Simulation summary

We ran r2SCAN on Ba2CaTi3O9 (Cmmm) (+1.2% shear strain between [001] and [100]) and found that its E_strained − E_unstrained is 0.674 meV per atom and its shear stress is 1.463 GPa.

When platinum ditelluride (Pa3̄) is calculated with PBEsol, the bulk modulus B is 109 GPa.